DFT results

Within LAK ΔSCF on r2SCAN geometries, a Ga atom (with a share of the trapped electrons; neighbours O at 1.82, 1.87 and 1.99 Å; nearest metal Zn at 2.62 Å; 1.5 Å from the defect) at an O vacancy with one H 2.2 Å away (charge -1; as H on metal; the missing O was bonded to 1 Ga and 3 Zn; the metals nearest to the vacant site are Ga at 1.5 Å, Zn at 1.7 Å, Zn at 1.8 Å, Zn at 2.0 Å and Ga at 3.3 Å) in amorphous Ga-Zn-O with Ga:Zn = 1:1 (remark: not checked against measurements; a learned potential made the glass; metals trap two of the electrons; without the cell's charged background, about 0.2 eV higher per unit of positive charge) is found to have a Ga 2p BE shift vs. mean Ga BE of the defect-free film of -0.53 eV.
hexagonal wurtzite Al0.67Sc0.33N with a cation-site Zn fraction of 2.08% and an anion-site O fraction of 2.08% (stress-free, one quasi-random Al31Sc16ZnN47O cell, uniform polarization reversal through the layered hexagonal structure) was studied in HSE06 on r2SCAN+rVV10 geometries (remark: not checked against measurements), where its ΔE_sw (switching barrier) equals 79.2 meV per formula unit.
Within rev-vdW-DF2, the band of the O-H stretch of hydrogen-bonded OH bonded to two Hf (the lower in wavenumber of 2 such; one mode per cell) at the reacting site after the step O-H* + MoF6 → O-MoF5* + HF on hydroxyl-terminated monoclinic HfO2(-111) with 2.3 terminal and 2.3 bridged OH per nm² (1.3 nm² cell) (remark: other bonds also changed, which the equation doesn't show; the product may have lower forms) is found to have a ⟨d⟩ of the stretching bonds of 1.009 angstrom.
A surface Cu atom (bonded to O, and to N of the adsorbate; 0.4 Å below the adsorbate-free surface's top heavy atom; one of 2 alike) beside intact adsorbed HfCp(NMe2)3 on bare Cu2O(111) (coverage 0.81 per nm²) was studied in PBEsol ΔSCF on r2SCAN+rVV10 geometries (remark: its lab check passed, but had no case like this; another termination may be more stable; the surface is metastable, as it has a lower form; partly dissociated, with a bond stretched by over 18%; less sure for a transition metal in a compound), where its binding energy offset of the copper 2p3/2 photoemission peak from the substrate's own peak equals 0.18 eV.
Within DFT (r2SCAN), Zn2SnO4 (P4122) doped to 3.1×10²¹ cm⁻³ with F on the O sublattice (6.25% of sites) (periodic array of neutral dopants, site beside 3 Zn and 1 Sn, at the undoped r2SCAN lattice, site symmetry 1, no spin-orbit coupling) (remark: the same calculation in HSE06 missed its lab check; another form is close in energy, and other methods may prefer it) is found to have a computed change in the gap between the host-like VBM and CBM on doping of -0.210 eV.
The 12 O atoms (those within 4 Å of the defect) at an O vacancy holding one H (charge -1; as H on metal; the missing O was bonded to 3 In and 1 Ga; nearest metals In at 2.0 Å, Ga at 2.1 Å, In at 2.2 Å, In at 2.2 Å and Zn at 3.3 Å) in amorphous In-Ga-Zn oxide (In:Ga:Zn = 3:1:2) was studied in DFT (r2SCAN) (remark: not checked against measurements; a learned potential made the glass; it may ionize in a larger cell; metals trap two of the electrons, and in HSE06 such forms are almost never as stable as charge +1; without the cell's charged background, about 0.2 eV higher per unit of positive charge), where its average O 1s XPS binding-energy shift (initial-state approximation, referenced to the same atoms without the defect) equals -0.06 eV.
a single Na adatom on clean GaN(10-10) was studied in HSE06//r2SCAN+rVV10 (remark: the same calculation in r2SCAN+rVV10 missed its lab check on barriers), where its E_a for hopping along the fast-diffusion direction equals 0.163 eV and its activation energy for surface diffusion by hopping, second-lowest-barrier direction equals 0.840 eV.
Within r2SCAN+rVV10, the reaction O-H* + ZnEt2 → O-ZnEt* + C2H6 (first ligand exchange) on AlN(10-10), with one OH on each top Al and one H on each top N (0.93 nm² cell) (remark: not checked against measurements) is found to have a reactant adsorption energy (negative if bound) of -0.98 eV, an E(separated products) − E(separated reactants) of -1.48 eV, a ΔE (separated reactants → adsorbed products, before desorption) of -1.79 eV and a desorption energy E_des of the gaseous product of 0.31 eV.